First-principles data

ordered Hf0.25Zr0.75Se3 [Cm], -3% [010] uniaxial strain; r2SCAN+D3(BJ); orientationally averaged effective hole mass (harmonic average) 0.451 m₀; strain energy 9.126 meV atom⁻¹; σ_uniaxial (tensile > 0) -4.160 GPa
C3F3BrN2S3 [P2_1/m], at the lattice parameters of C3H3BrN2S3; HSE06+D3(BJ); CBM effective mass 2.69 m₀